Task: estimate the r²SCAN+rVV10 result for NbF$_4$ (#139) (-1% uniaxial strain along [100]).
Answer: lowest zone-center optical phonon frequency (negative if imaginary) 79.81 cm^-1

Q: What does r2SCAN give for Ti$_2$CuGe (#123) (+1% biaxial strain in the (001) plane)?
A: The unit-cell edge length a is 3.978 Å, the unit-cell parameter c is 3.738 Å, the density ρ is 6.508 g cm⁻³, the average nearest-neighbor distance is 2.730 Å, the shortest Ti nearest-neighbour distance is 2.730 Å and the longest Ti–neighbour distance in the first coordination sphere is 2.813 Å.

Task: estimate the PBEsol result for CuHg$_2$BS$_4$ (#82) (+1.5% uniaxial strain along [100]).
Answer: atomic volume 18.8 Å3/atom

Q: What does PBEsol give for CsKPdCl$_4$ (#47) (remark: without LO-TO splitting)?
A: The highest Γ-point phonon frequency is 333 cm^-1.

Q: What does HISS give for AuIn4 (Ccce)?
A: The atomic volume is 24.7 Å3/atom.

Task: estimate the r2SCAN result for CaPb2SnTe4 (P4/mmm) (+2.4% biaxial strain in the (001) plane, other dimensions held).
Answer: lowest zone-center optical phonon frequency (negative if imaginary) -64.76 cm^-1

Q: What does PBEsol give for BaPbHgO$_2$Br$_2$ (#8)?
A: The ΔE$_f$ is -1.53 eV per atom.

Task: estimate the r2SCAN result for TlIrTe$_2$ (#164).
Answer: lowest zone-center optical phonon frequency (negative if imaginary) 33.27 cm^-1

Task: estimate the PBEsol result for NaC (#189).
Answer: lowest zone-center optical phonon frequency (negative if imaginary) 110.4 cm^-1, orientationally averaged electronic relative permittivity ε$_r$,∞ 2.878, direction-averaged n(0) 1.696 and double refraction (n$_e$ − n$_o$) 0.140

Task: estimate the HSE06 result for MgHf$_2$Ir (#225).
Answer: calculated E$_{gap}$ 0.00 eV

Task: estimate the HSE06 result for In$_3$AlP$_2$ (#72).
Answer: lowest zone-center optical phonon frequency (negative if imaginary) 30.71 cm^-1

Q: What does r2SCAN give for Hf$_3$PbO$_8$ (#71)?
A: The lowest zone-center optical phonon frequency (negative if imaginary) is 60.59 cm^-1, the orientationally averaged electronic relative permittivity ε$_r$,∞ is 4.768 and the direction-averaged n(0) is 2.184.

Q: What does r²SCAN+D3(BJ) give for Si$_2$CGe (#42) (-1.6% uniaxial strain along [001])?
A: The density of states within about 0.2 eV of the Fermi energy is 0.030 states/eV per atom.

Task: estimate the HSE06 result for FeCuC$_5$N$_6$O (#107) (+1.2% biaxial strain in the (001) plane) (remark: without LO-TO splitting).
Answer: highest Γ-point phonon frequency 2313 cm^-1

Q: What does r2SCAN give for Cs2MoOBr5 (I4mm) (-3% biaxial strain in the (001) plane)?
A: The magnetic moment per atom is 0.11 μB/atom.

Q: What does r²SCAN+SOC give for ScW5 (P2/m)?
A: The density of states within about 0.4 eV of the Fermi energy is 0.614 states/eV per atom.

Task: estimate the HSE06 result for Cu2GaSi (P4/mmm) (on the lattice of Ni2GaSi) (remark: doubtful).
Answer: ⟨v$_F$⟩ 10.39 10⁵ m/s

Q: What does PBEsol give for WNb (#11) (on the lattice of TaNb)?
A: The calculated E$_{gap}$ is 0.00 eV.

Task: estimate the PBEsol+SOC result for Sc$_2$TiZn$_3$ (#65).
Answer: density of states within about 0.2 eV of the Fermi energy 0.948 states/eV per atom, highest spin magnetic moment among all atomic sites 0.487 Bohr magnetons and magnitude of the largest atomic orbital magnetic moment 0.010 Bohr magnetons

Q: What does r2SCAN give for Cd2Pb2SnS5 (R3m)?
A: The atomic volume is 23.6 Å3/atom.

Q: What does HSE06 give for InAl2NP2 (Imm2) (+1.5% biaxial strain in the (001) plane)?
A: The calculated E$_{gap}$ is 1.78 eV.

Task: estimate the mTASK result for VWMo$_2$S$_6$Se$_2$ (#1).
Answer: density of states within about 0.4 eV of the Fermi energy 0.293 states/eV per atom

Q: What does HISS give for TiAgAl$_6$ (#123)?
A: The lowest zone-center optical phonon frequency (negative if imaginary) is 40.41 cm^-1.

Q: What does PET-OMAD-S (machine-learned potential) give for HgPb2Cl4 (C2/m) (on the lattice of HgPb2Br4) (remark: without LO-TO splitting)?
A: The highest Γ-point phonon frequency is 185 cm^-1.